First-principles data

Al4Ni2Fe (#139) by r2SCAN -> formation energy -0.5 eV/atom